DFT results

ilmenite CdSnO₃, (0001)-oriented surface, t_film = 14.8 Å by DFT (PBE) -> E_vac − E_CBM 4.54 eV
ordered Sc₀.₅Al₀.₅N (R3̄m), Al-site Hg (Hg(Al)), 1 out of 8 by r²SCAN+rVV10 -> total spin moment per cell 1 Bohr magnetons, highest spin magnetic moment among all atomic sites 0.141 Bohr magnetons